Simulation summary

We ran PBEsol on As3Mg8N2Sb (Amm2, no. 38) and found that its average DOS within approximately ±0.4 eV of the Fermi level is 0.434 states/eV per atom and its excess enthalpy over a mechanical mixture of I4/mmm Mg4Sb2N and I4/mmm Mg4As2N is 12.09 meV/atom.
We ran HSE06+D3(BJ) on Zr-site Bi (next to 6 Te) in Se2Te4Zr3 (P-3m1, no. 164) (site fraction 1/12) and found that its average DOS within approximately ±0.4 eV of the Fermi level is 0.208 states/eV per atom.
We ran PBEsol on a neutral Pt vacancy defect (site 2 of 2) in MoPt3 (I4/mmm, no. 139) (36-site supercell) and found that its average DOS within approximately ±0.4 eV of the Fermi level is 0.787 states/eV per atom.
We ran PBEsol on a neutral Ga vacancy defect (site 2 of 6) in Ga6PSb5 (Pm, no. 6) (24-site supercell) and found that its average DOS within approximately ±0.4 eV of the Fermi level is 0.340 states/eV per atom.
We ran HSE06 on a neutral Pd vacancy defect in AuInPdY (F-43m, no. 216) (32-site supercell) and found that its average DOS within approximately ±0.4 eV of the Fermi level is 0.426 states/eV per atom.
When vanadium-site Ti in C3Nb3Ta2V (P3m1, no. 156) (site fraction 1/4) is calculated with r2SCAN, the average DOS within approximately ±0.4 eV of the Fermi level is 0.384 states/eV per atom.
We ran PBEsol on Mg4FeRh5 (P4/mmm) and found that its average DOS within approximately ±0.4 eV of the Fermi level is 0.706 states/eV per atom, its spin polarisation in the vicinity of the Fermi level is 5.53 % and its largest on-site spin moment is 3.216 Bohr magnetons.
When a neutral Zn-on-Sb antisite (5-fold site) in Ti2ZnSb3 (P-4m2) (24-atom cell) is calculated with HSE06, the average DOS within approximately ±0.4 eV of the Fermi level is 0.506 states/eV per atom.
When Ba-site Ca in BaSi2 (P6/mmm, no. 191) (site fraction 1/12) is calculated with r2SCAN+SOC, the average DOS within approximately ±0.4 eV of the Fermi level is 0.522 states/eV per atom.
When BaMgAg (P4/nmm) is calculated with r2SCAN-L, the average DOS within approximately ±0.4 eV of the Fermi level is 0.760 states/eV per atom.
When Hg substituting for Ga in B2 CoGa (Pm-3m) (1 in 16) is calculated with PBEsol, the average DOS within approximately ±0.4 eV of the Fermi level is 0.610 states/eV per atom.
When Au5Pd5Sc2 (C2/m, no. 12) is calculated with WC, the average DOS within approximately ±0.4 eV of the Fermi level is 0.321 states/eV per atom.
We ran PBEsol on a neutral Ni-on-Ga antisite in LaNi3GaB (P-31m) (36-atom cell) and found that its average DOS within approximately ±0.4 eV of the Fermi level is 0.584 states/eV per atom.
We ran HSE06+D3(BJ) on a neutral Sb vacancy in YCu2Sb2S2O4 (I4/mmm) (44-atom cell) and found that its average DOS within approximately ±0.4 eV of the Fermi level is 0.244 states/eV per atom.
When Ba3Mg2Zn (P4/mmm) is calculated with HSEsol, the average DOS within approximately ±0.4 eV of the Fermi level is 0.779 states/eV per atom.
We ran PBEsol on Mn-site Cr in MnSe4Yb2 (I4_1/amd, no. 141) (site fraction 1/4) (remark: doubtful) and found that its average DOS within approximately ±0.4 eV of the Fermi level is 2.596 states/eV per atom, its spin polarisation in the vicinity of the Fermi level is 62.88 % and its total spin magnetic moment of the cell is 11 Bohr magnetons.
We ran OFR2 on Ni5Pt3 (C2/m, no. 12) and found that its average DOS within approximately ±0.4 eV of the Fermi level is 1.314 states/eV per atom, its spin polarisation in the vicinity of the Fermi level is -52.70 % and its largest on-site spin moment is 0.794 Bohr magnetons.
We ran PBEsol on AuCuIn6La2 (Amm2, no. 38) and found that its average DOS within approximately ±0.4 eV of the Fermi level is 0.351 states/eV per atom, its arithmetic mean of the Voigt and Reuss shear moduli is 27.78 GPa, its Young's modulus E in the Hill approximation is 73.96 GPa, its ω_max(Γ) of the simulation cell is 230.0 cm-1, its excess enthalpy over a mechanical mixture of I4mm LaCuIn3 and I4mm LaAuIn3 is 2.163 meV/atom and its polycrystalline Poisson's ratio ν (Hill average) is 0.331.
We ran r2SCAN on Ba2Ga3Pt4Sb (C222, no. 21) and found that its average DOS within approximately ±0.4 eV of the Fermi level is 0.388 states/eV per atom.
When CuAu11Si2 (Immm) (middle pair) is calculated with r2SCAN, the average DOS within approximately ±0.4 eV of the Fermi level is 0.296 states/eV per atom and the energy change ΔE on forming the pair from isolated defects is -0.053 eV.
When BiIrSe (P2_1/c, no. 14) is calculated with BEEF-vdW, the average DOS within approximately ±0.4 eV of the Fermi level is 0.180 states/eV per atom.
When neutral Y on the Sc site in CuScY (P4/nmm, no. 129) (24-site supercell) is calculated with r2SCAN, the average DOS within approximately ±0.4 eV of the Fermi level is 1.051 states/eV per atom.
We ran TM on the neutral Au self-interstitial in AuPd5Sr8 (I-4, no. 82) (28-site supercell) and found that its average DOS within approximately ±0.4 eV of the Fermi level is 0.480 states/eV per atom.
We ran r2SCAN+rVV10 on As-site Ni (site 1 of 2) in As3Sc4Te (P6_3/mmc, no. 194) (site fraction 1/18) and found that its average DOS within approximately ±0.4 eV of the Fermi level is 0.361 states/eV per atom.
When Sn-site Lu in Cu3Au-type Pt3Sn (site fraction 1/8) is calculated with HSE12, the average DOS within approximately ±0.4 eV of the Fermi level is 0.259 states/eV per atom.
We ran HSE06 on Ti-site Sc in ordered Hf0.8Ti0.2C (I4/m, no. 87) (site fraction 1/4) and found that its average DOS within approximately ±0.4 eV of the Fermi level is 0.120 states/eV per atom.
We ran r2SCAN on Hf-site Ta (site 2 of 3) in Hf3InTi (Cmcm, no. 63) (doped with 3.33% tantalum) and found that its average DOS within approximately ±0.4 eV of the Fermi level is 0.911 states/eV per atom.
When Pd-site Cu (4-fold site) in Ge4Pd3RhY2 (C222, no. 21) (site fraction 1/9) is calculated with r2SCAN+SOC, the average DOS within approximately ±0.4 eV of the Fermi level is 0.478 states/eV per atom.
We ran HSE06 on the neutral Se self-interstitial in Sc6SeTe2 (C2/m, no. 12) (27-site supercell) and found that its average DOS within approximately ±0.4 eV of the Fermi level is 0.527 states/eV per atom.
When Au2Cu13 (P-1, no. 2) is calculated with SOGGA, the average DOS within approximately ±0.4 eV of the Fermi level is 0.300 states/eV per atom.
We ran PBEsol+D3(BJ) on AlGa6Mg (P4/mmm, no. 123) and found that its average DOS within approximately ±0.4 eV of the Fermi level is 0.368 states/eV per atom.
When neutral P on the Fe site in CaFeIrP2 (I-4m2, no. 119) (25-site supercell) is calculated with HSE06, the average DOS within approximately ±0.4 eV of the Fermi level is 0.215 states/eV per atom.